Q: What does r2SCAN shifted to the HSE06 gap give for AgBiW₂O₈ (C2/m)?
A: The onset of direct absorption at 1 per μm is 4.05 eV, the calculated onset above band gap is 0.14 eV, the onset of direct absorption at 10 per μm is 4.50 eV, the direct absorption at 589 nm is 0.00 per μm and the efficiency of an ideal solar cell 0.5 μm thick by direct absorption is 0.0 %.

Task: estimate the r2SCAN+rVV10 shifted to the HSE06 gap result for CsNa₂YCl₆ (R3).
Answer: onset of direct absorption at 1 per μm 6.61 eV, calculated onset above band gap 0.04 eV, onset of direct absorption at 10 per μm 6.67 eV, direct absorption at 589 nm 0.00 per μm and efficiency of an ideal solar cell 0.5 μm thick by direct absorption 0.0 %

Q: What does r2SCAN shifted to the HSE06 gap+SOC give for BaPb₂Ti₂O₇ (R32)?
A: The onset of direct absorption at 1 per μm is 4.52 eV, the calculated onset above band gap is 0.43 eV, the onset of direct absorption at 10 per μm is 4.63 eV, the direct absorption at 589 nm is 0.00 per μm and the efficiency of an ideal solar cell 0.5 μm thick by direct absorption is 0.0 %.

Q: What does r2SCAN shifted to the HSE06 gap give for Y₄MnOSe₆ (P6₃mc)?
A: The onset of direct absorption at 1 per μm is 2.91 eV, the calculated onset above band gap is 0.14 eV, the onset of direct absorption at 10 per μm is 3.11 eV, the direct absorption at 589 nm is 0.00 per μm and the efficiency of an ideal solar cell 0.5 μm thick by direct absorption is 5.6 %.

Task: estimate the r2SCAN+rVV10 shifted to the HSE06 gap result for C₁₄H₁₅NO₅S (Cc).
Answer: onset of direct absorption at 1 per μm 3.64 eV, calculated onset above band gap 0.00 eV, onset of direct absorption at 10 per μm 3.66 eV, direct absorption at 589 nm 0.00 per μm and efficiency of an ideal solar cell 0.5 μm thick by direct absorption 0.7 %

Q: What does r2SCAN+U+rVV10 shifted to the HSE06 gap give for LiTl₃Co₂Cl₈ (P3̄m1)?
A: The onset of direct absorption at 1 per μm is 4.31 eV, the calculated onset above band gap is 0.08 eV, the onset of direct absorption at 10 per μm is 4.85 eV, the direct absorption at 589 nm is 0.00 per μm and the efficiency of an ideal solar cell 0.5 μm thick by direct absorption is 0.0 %.

Q: What does r2SCAN shifted to the HSE06 gap give for AgNb₄O₉(AsO₄) (Cmcm)?
A: The onset of direct absorption at 1 per μm is 4.10 eV, the calculated onset above band gap is 0.21 eV, the onset of direct absorption at 10 per μm is 4.72 eV, the direct absorption at 589 nm is 0.00 per μm and the efficiency of an ideal solar cell 0.5 μm thick by direct absorption is 0.0 %.

Task: estimate the r2SCAN shifted to the HSE06 gap result for AgMgPO₄ (I4̄).
Answer: onset of direct absorption at 1 per μm 4.98 eV, calculated onset above band gap 0.83 eV, onset of direct absorption at 10 per μm 7.45 eV, direct absorption at 589 nm 0.00 per μm and efficiency of an ideal solar cell 0.5 μm thick by direct absorption 0.0 %

Task: estimate the r2SCAN+U shifted to the HSE06 gap result for Li₂NiP₂O₇ (P2₁).
Answer: onset of direct absorption at 1 per μm 5.94 eV, calculated onset above band gap 0.06 eV, onset of direct absorption at 10 per μm 6.52 eV, direct absorption at 589 nm 0.00 per μm and efficiency of an ideal solar cell 0.5 μm thick by direct absorption 0.0 %

Task: estimate the r2SCAN+rVV10 shifted to the HSE06 gap result for Rb₃K₄AgBr₈ (C2/m).
Answer: onset of direct absorption at 1 per μm 4.97 eV, calculated onset above band gap 0.74 eV, onset of direct absorption at 10 per μm 5.66 eV, direct absorption at 589 nm 0.00 per μm and efficiency of an ideal solar cell 0.5 μm thick by direct absorption 0.0 %

Task: estimate the r2SCAN+U shifted to the HSE06 gap result for FeAl₂F₉ (P3̄m1).
Answer: onset of direct absorption at 1 per μm 5.78 eV, calculated onset above band gap 0.10 eV, onset of direct absorption at 10 per μm 5.99 eV, direct absorption at 589 nm 0.00 per μm and efficiency of an ideal solar cell 0.5 μm thick by direct absorption 0.0 %

Task: estimate the r2SCAN shifted to the HSE06 gap+SOC result for Cs₂NaIrH₆ (P3̄m1).
Answer: onset of direct absorption at 1 per μm 4.06 eV, calculated onset above band gap 0.53 eV, onset of direct absorption at 10 per μm 5.18 eV, direct absorption at 589 nm 0.00 per μm and efficiency of an ideal solar cell 0.5 μm thick by direct absorption 0.0 %